Computed values

Calculations on Ti3IrSi4 in Pm (-3% uniaxial strain along [001], other dimensions held) with DFT-LDA yield an average DOS within approximately ±0.2 eV of the Fermi level of 0.513 states/eV per atom, a strain-induced change in total energy of 9.061 meV/atom and a uniaxial stress (+ tensile, − compressive) of -7.292 GPa.
Calculations on WCu in No. 166 with GGA-PBE yield an average DOS within approximately ±0.2 eV of the Fermi level of 0.640 states/eV per atom and a mean carrier speed at the Fermi energy of 5.654 10⁵ m/s.
With WC, we obtain for Hf₄ZrN₅ in No. 139 an average DOS within approximately ±0.2 eV of the Fermi level of 0.305 states/eV per atom.
With GGA-PBEsol, we obtain for TaWCo in No. 156 an average DOS within approximately ±0.2 eV of the Fermi level of 1.183 states/eV per atom, a mean carrier speed at the Fermi energy of 3.008 10⁵ m/s, a spin polarisation of the electronic states near the Fermi level of -13.14 % and a max. atomic spin moment m_s of 0.822 Bohr magnetons.
Calculations on Nb₂S₂SeTe in No. 156 with PBE+D3(BJ) yield an average DOS within approximately ±0.2 eV of the Fermi level of 1.036 states/eV per atom.
Calculations on Zn₂Cu in No. 227 with GGA-PBE yield an average DOS within approximately ±0.2 eV of the Fermi level of 0.218 states/eV per atom.
With optB88-vdW, we obtain for LiNb₂O₅ in No. 65 (uniaxially strained by +2.25% along [010], zero transverse strain) an average DOS within approximately ±0.2 eV of the Fermi level of 0.233 states/eV per atom, a strain-induced change in total energy of 5.804 meV/atom and a uniaxial stress (+ tensile, − compressive) of 6.030 GPa.
With optB86b-vdW, we obtain for Pb₂NbHfO₆ in No. 123 an average DOS within approximately ±0.2 eV of the Fermi level of 0.391 states/eV per atom.